DFT results

r2SCAN predicts that cubic Na₆O(AsO₄)I (space group F4̄3m, cubic) has a n(I 5p) per atom summed over filled states of 5.6 and a VBM-referenced center of mass of the occupied I 5p partial DOS of -2.22 eV.

r2SCAN+rVV10 predicts that trigonal rubidium indium tin bromide RbInSnBr₆ (space group P312, trigonal) has a n(Rb 4p) per atom summed over filled states of 6.0, a VBM-referenced center of mass of the occupied Rb 4p partial DOS of -9.98 eV, a n(In 5s) per atom summed over filled states of 0.9, a VBM-referenced center of mass of the occupied In 5s partial DOS of -6.38 eV, a n(In 5p) per atom summed over filled states of 1.5 and a n(Sn 5s) per atom summed over filled states of 2.0.

r2SCAN+rVV10 predicts that orthorhombic strontium tin selenide SrSnSe₂ (space group Pmc2₁, orthorhombic) has a n(Sn 5s) per atom summed over filled states of 1.8, a VBM-referenced center of mass of the occupied Sn 5s partial DOS of -6.16 eV, a n(Sn 5p) per atom summed over filled states of 2.0, a n(Se 4p) per atom summed over filled states of 4.9 and a VBM-referenced center of mass of the occupied Se 4p partial DOS of -2.66 eV.

r2SCAN predicts that cubic protactinium ruthenium hydride PaRu₃H (space group Pm3̄m, cubic) has a n(H 1s) per atom summed over filled states of 1.0 and an occupied H 1s band centre relative to EF of -7.74 eV.

r2SCAN predicts that tetragonal LaAu₃In₄ intermetallic (space group P4/mmm, tetragonal) has a n(La 5d) per atom summed over filled states of 2.0, an occupied La 5d band centre relative to EF of -2.32 eV, a n(La 4f) per atom summed over filled states of 0.2, an occupied La 4f band centre relative to EF of -1.50 eV, a n(Au 5d) per atom summed over filled states of 9.6 and an occupied Au 5d band centre relative to EF of -5.10 eV.

r2SCAN+rVV10 gives monoclinic potassium copper silver antimonide K₄CuAgSb₂ (space group C2/m, monoclinic) a n(Sb 5s) per atom summed over filled states of 1.7, a VBM-referenced center of mass of the occupied Sb 5s partial DOS of -8.36 eV, a n(Sb 5p) per atom summed over filled states of 4.6 and a VBM-referenced center of mass of the occupied Sb 5p partial DOS of -1.16 eV.

r2SCAN predicts that trigonal BaNbTeO₆ (space group P3̄1c, trigonal) has a n(Ba 5p) per atom summed over filled states of 5.9, an occupied Ba 5p band centre relative to EF of -13.00 eV, a n(Nb 4d) per atom summed over filled states of 2.6, an occupied Nb 4d band centre relative to EF of -5.83 eV, a n(Te 5s) per atom summed over filled states of 1.1 and an occupied Te 5s band centre relative to EF of -9.79 eV.

r2SCAN gives tetragonal lanthanum nickel ruthenium boride LaNiRuB₂ (space group I4̄m2, tetragonal) a n(La 5d) per atom summed over filled states of 2.0, an occupied La 5d band centre relative to EF of -2.83 eV, a n(La 4f) per atom summed over filled states of 0.2, an occupied La 4f band centre relative to EF of -2.01 eV, a n(Ni 3d) per atom summed over filled states of 8.7 and an occupied Ni 3d band centre relative to EF of -2.66 eV.

r2SCAN predicts that rhombohedral potassium hexafluorobromate (space group R3̄m, rhombohedral) has a n(K 3p) per atom summed over filled states of 6.0, a VBM-referenced center of mass of the occupied K 3p partial DOS of -10.22 eV, a n(Br 4p) per atom summed over filled states of 2.2, a VBM-referenced center of mass of the occupied Br 4p partial DOS of -7.18 eV, a n(F 2p) per atom summed over filled states of 5.4 and a VBM-referenced center of mass of the occupied F 2p partial DOS of -2.76 eV.

r2SCAN predicts that Mg2Co12P7 (space group P-6) has a n(Co 3d) per atom summed over filled states of 8.0, an occupied Co 3d band centre relative to EF of -2.26 eV, a n(P 3p) per atom summed over filled states of 3.8 and an occupied P 3p band centre relative to EF of -5.64 eV.

r2SCAN predicts that rhombohedral Ba₉Y₂Si₆O₂₄ (space group R3̄, rhombohedral) has a n(O 2p) per atom summed over filled states of 5.2 and a VBM-referenced center of mass of the occupied O 2p partial DOS of -1.88 eV.

r2SCAN predicts that monoclinic Pd₆PtAg₂ intermetallic (space group C2/m, monoclinic) has a n(Pd 4d) per atom summed over filled states of 9.3, an occupied Pd 4d band centre relative to EF of -2.36 eV, a n(Pt 5d) per atom summed over filled states of 9.0, an occupied Pt 5d band centre relative to EF of -2.88 eV, a n(Ag 4d) per atom summed over filled states of 9.8 and an occupied Ag 4d band centre relative to EF of -4.23 eV.

r2SCAN+U gives Lu2Co(SO4)2(TeO3)2 (space group P-1) a n(O 2p) per atom summed over filled states of 4.9 and a VBM-referenced center of mass of the occupied O 2p partial DOS of -3.42 eV.

r2SCAN predicts that monoclinic Ba₂Ga₂Al₃ intermetallic (space group C2/m, monoclinic) has a n(Al 3p) per atom summed over filled states of 2.4 and an occupied Al 3p band centre relative to EF of -2.71 eV.

r2SCAN gives rhombohedral vanadium ruthenium germanide V₃Ru₄Ge (space group R3̄m, rhombohedral) a n(Ge 4p) per atom summed over filled states of 2.9 and an occupied Ge 4p band centre relative to EF of -5.00 eV.

r2SCAN gives orthorhombic Ba₂Pt₄Zn₅ intermetallic (space group Fmmm, orthorhombic) a n(Ba 5p) per atom summed over filled states of 6.0, an occupied Ba 5p band centre relative to EF of -13.51 eV, a n(Pt 5d) per atom summed over filled states of 9.4, an occupied Pt 5d band centre relative to EF of -2.94 eV, a n(Zn 3d) per atom summed over filled states of 10 and an occupied Zn 3d band centre relative to EF of -7.31 eV.